Calculated properties

rev-vdW-DF2 predicts that CH3CH2CHC adsorbed on Al-terminated Al3Ti(110) has a minimum adsorbate–surface C–Al distance of 1.96 Å, a minimum adsorbate–surface C–Ti distance of 2.23 Å and a length of the longest C-C bond within the adsorbed species of 1.54 Å.
harmonic transition-state theory on r²SCAN+rVV10//rev-vdW-DF2 gives the reaction I2* → 2 I* on W(110) (remark: the same calculation in rev-vdW-DF2 missed its lab check on barriers; no saddle, as the path falls straight to the products; a reactant or product has no intact minimum) a log10 of the reverse rate constant in s⁻¹ at 300 °C, per site at unit coverages of 7.3.
ωB97M-V//ωB97X-D3(BJ) gives the gas-phase dissociative ionization e⁻ + RhCp(py) → Rh(py) + Cp⁺ + 2 e⁻ (py: pyridine) (remark: not checked against measurements) a 0 K thermochemical threshold energy of 11.97 eV.
rev-vdW-DF2 predicts that trifluoroacetylacetone (enol) adsorbed on Ir(111), with a quarter layer of O in fcc hollows (2×2) (molecular adsorbate, areal density 0.98 nm⁻²) (remark: not checked against measurements; a bond of the surface opens) has an Ead (negative values indicate attraction to the surface) of -1.57 eV.
transition-state theory on HSE06-D3(BJ)//r²SCAN+rVV10 predicts that the reaction O-H* + HfCp(OMe)3 → O-Hf(OMe)3* + CpH (HfCp(OMe)3 = (cyclopentadienyl)trimethoxohafnium) at a full inhibitor layer of bis(dimethylamino)dimethylsilane (bound by SiMe2(NMe2)2 + H* → SiC4H12N* + C2H7N; 1.7 per nm²), less one molecule per cell, on a-HfO2 with an OH site density of 6.7 sites/nm² (1.19 nm² surface unit cell, gas-phase pressure of 10 Pa) (remark: not checked against measurements; a higher saddle may lie on the way; one patch of a glass that a learned potential made; with estimated vibrations) has a log10 of the first-order rate constant for reaction of the adsorbed species, in s⁻¹, at 250 °C of 0.7.
DFT-r2SCAN gives a Zn atom (bonded to 5 O; 2.81 Å from the defect) at interstitial H (charge -1; as a hydroxyl; nearest metals In at 2.6 Å, In at 2.6 Å, Ga at 2.7 Å, Zn at 2.8 Å and In at 3.1 Å) in amorphous In-Ga-Zn oxide (In:Ga:Zn = 3:1:2) (remark: such values missed their lab check; a learned potential made the glass; it may ionize in a larger cell; metals trap two of the electrons, and in HSE06 such forms are almost never as stable as charge +1) a C_Q(⁶⁷Zn) of 27.0 MHz and an electric-field-gradient (EFG) asymmetry η of 0.37.
DFT-r2SCAN predicts that an interstitial O2 molecule in a-InGaZnO of composition In:Ga:Zn = 1:4:1 (next to a void, where at charge 0 it settles as molecular O2 in the triplet state, both O atoms lacking bonds to metal cations) (remark: a learned potential made the glass; not checked against measurements, and a related check on crystals missed; one site in one model) has a correlation energy U of -0.82 eV.
HSE06 ΔSCF on r²SCAN+rVV10 geometries gives an Al atom (bonded to 3 Cl, and to 3 N of the surface) of intact adsorbed AlCl3 on AlN(0001) surface with 3/4 of the topmost Al atoms terminated by NH2 and the remaining 1/4 by NH3 (adsorption density 1.00 nm⁻²) (remark: its lab check passed, but had no case like this; the slab has an unscreened polarization field; the slab's own field lowers the top's lines by roughly 0.55 eV against the substrate's) an Al 2p3/2 CLS relative to the substrate component of 0.19 eV.
PBE0-D3(BJ)/SMD//B3LYP-D4 predicts that F⁻-mediated splitting of SiHF2-GeH3 (SiGe model cluster) at its Si–Ge bond under aqueous conditions (with 3 extra explicit water molecules and 1 M etchant, via an associative route) (remark: this method missed its lab check; no saddle was found, so a constrained structure stands in for it; in ωB97M-V/SMD it lies below a neighboring minimum, so is no barrier from that side) has a free energy of the Si–F bond-forming transition state TS1 relative to the isolated reactants at 25 °C of 28.9 kJ mol⁻¹.
r²SCAN-D4//ωB97X-D3(BJ) gives the gas-phase dissociative ionization e⁻ + Co(NMe2) → Co⁺ + NMe2 + 2 e⁻ (remark: not checked against measurements; a ground state's spin is unsure) a 0 K thermochemical threshold energy of 10.26 eV.
HSE06 ΔSCF on r²SCAN geometries predicts that an O atom (neighbours Ga at 1.85 Å (which has 4 O), Zn at 2.10 Å (4 O), Zn at 2.14 Å (5 O), In at 2.22 Å (4 O); 2.32 Å from the defect) at an O vacancy (charge 0; the missing O was bonded to 2 In, 1 Ga and 1 Zn; nearest metals In at 2.0 Å, In at 2.1 Å, Ga at 2.4 Å, Zn at 2.4 Å and In at 3.2 Å) in amorphous InGaZnO4 (remark: not checked against measurements; a learned potential made the glass) has a core-electron binding energy shift ΔCEBE of O 1s from the O mean in the defect-free film of 0.01 eV.
RPBE//rev-vdW-DF2 gives the elementary step C2H4* → CH2CH* + H* on Al3Sc(111) (Al/Sc termination, N precoverage 13.8 nm⁻²) (1.16 nm² of surface per periodic cell) (remark: the layer has a lower arrangement that the search missed; the barrier may be too high, as the path starts above the reactants' lowest state; the surface itself rearranges; counts from the reactant's rearranged layer; the top may be too high, as its layer is in a higher form than the reactant's; the layer is metastable) an apparent activation barrier, referenced to the gas-phase reactant of 1.61 eV and a ΔEa,app (covered − clean), with gas-phase reference states of 0.78 eV.
B2GP-PLYP-D3(BJ)//ωB97X-D3(BJ) predicts that the gas-phase dissociative ionization e⁻ + Si5H12 → Si(SiH3)3 + SiH3⁺ + 2 e⁻ (remark: not checked against measurements) has a 0 K thermochemical threshold energy of 11.12 eV.
r²SCAN-D4/SMD//B3LYP-D4 with 12 explicit outer waters predicts that [Cu(C2H3N3)(OH)](aq) + C2H2N3⁻(aq) ⇌ [Cu(C2H2N3)2]⁻(aq) + H2O (ligand, in any protonation state: 1,2,4-triazole) (remark: the same calculation in ωB97M-V/SMD missed its lab check; the method's mean absolute error on like measurements is 1.9 log units) has a log stability constant (log₁₀ K) at 25 °C of 9.4.
r²SCAN+rVV10 predicts that vacancy-compensated Zr-doped zinc-blende AlN (Zr on 12.5% and vacancies on 4.17% of cation sites) (zero external stress, random alloy modelled by one Al40Zr6N48 SQS) has a mean Al charge state from Bader partitioning, positive for electron loss of 2.49 e, a mean Zr charge state from Bader partitioning, positive for electron loss of 2.31 e and a mean N charge state from Bader partitioning, positive for electron loss of -2.36 e.
harmonic transition-state theory on r²SCAN+rVV10//rev-vdW-DF2 predicts that the reaction Rh(C2H4)2(acac)* + O* → Rh(CH3C(O)CHC(CH2)O)(C2H4)2* + OH* on Rh(111) (acac: acetylacetonate) (remark: the same calculation in rev-vdW-DF2 missed its lab check on barriers; the slab's lower magnetic state isn't used) has a log₁₀(k1/s⁻¹), forward step, per site with θ = 1 for each adsorbed reactant, T = 200 °C of 2.5, a log₁₀(k1/s⁻¹), forward step, per site with θ = 1 for each adsorbed reactant, T = 300 °C of 4.3, a log₁₀(k1/s⁻¹), forward step, per site with θ = 1 for each adsorbed reactant, T = 400 °C of 5.6 and a log10 of the reverse rate constant in s⁻¹ at 300 °C, per site at unit coverages of 1.7.
DFT-r2SCAN predicts that a carbon atom occupying an aluminum lattice site in alpha-Al2O3 (defect charge +1, C relaxes away from the ideal site) has a C displacement from the ideal lattice site of 0.85 Å.
rev-vdW-DF2 gives Rh(111) under a methylated silica monolayer that faces it with 4 hydroxyl groups per Si8O12 cell (a proxy for a low-k dielectric) (remark: not checked against measurements; an idealized interface) an adhesion energy of 0.253 J/m2.
transition-state theory on optB88-vdW//r²SCAN+rVV10 predicts that the reaction HfCp(NMe2)3 → C11H22HfN3* + H* (by C-H scission; HfCp(NMe2)3 = (cyclopentadienyl)tris(dimethylamido)hafnium) at a full inhibitor layer of butanoic acid (bound by nPrCOOH → C4H7O2* + ½ H2; 6.3 per nm²) on clean ruthenium (0001) surface (1.57 nm² surface unit cell, gas-phase pressure of 10 Pa) (remark: not checked against measurements; a surface atom is drawn up, over an unknown barrier; from a constrained structure, not a true saddle; the final products' energy is unknown; with estimated vibrations) has a log10 of the site-normalised net rate (s⁻¹) at 150 °C, parallel reactions not considered of -91.5, a log10 of the site-normalised net rate (s⁻¹) at 250 °C, parallel reactions not considered of -75.3 and a log10 of the site-normalised net rate (s⁻¹) at 350 °C, parallel reactions not considered of -64.3.
rev-vdW-DF2 predicts that the reaction Mo(N(CH3)2)2* + H* → Mo(N(CH3)2)* + HN(CH3)2* on Si-terminated Mo3Si(110) (remark: this method puts whole depositions too far uphill) has a ΔE of reaction with adsorbates at infinite separation of 0.11 eV.
HSE06 on r²SCAN+rVV10 geometries predicts that polar orthorhombic (Pca21) Hf0.5Zr0.5O2 with Ce on 6.25% of the cation sites ((001) film, +2% biaxial strain, one Hf15Zr15Ce2O64 SQS, lowest-barrier unconstrained switching path found, 32 f.u.) (remark: not checked against measurements; the path passes a structure below both polar states; its saddle is one of uniform reversal) has a switching barrier Eb of 6.3 meV per formula unit.
ωB97M-V//ωB97X-D3(BJ) gives the gas-phase dissociation Hf(MeCp)(NMe2)2⁻ → Hf(MeCp)(NMe2) + NMe2⁻ (remark: not checked against measurements; a ground state's spin is unsure; spin-contaminated; more diffuse functions might bind the anion more) a ΔE of dissociation at 0 K of 3.42 eV.
DFT-PBEsol gives wurtzite-type AlN with calcium substituted on 16.7% and tin on 16.7% of the cation sites (zero external stress, random alloy modelled by one Al32Ca8Sn8N48 SQS) (remark: the same calculation in r2SCAN+rVV10 missed its lab check) an in-plane optical dielectric constant (perpendicular to c) of 5.46 and an ε∞,∥ of 5.69.
r²SCAN with semicore states predicts that an O atom (bonded to 4 In at 2.12 to 2.30 Å) in amorphous In2O3 (a-In2O3) (quenched, defect-free, sample ID 3) (remark: such values missed their lab check; a learned potential made the glass) has a ¹⁷O quadrupolar coupling constant C_Q of -1.75 MHz.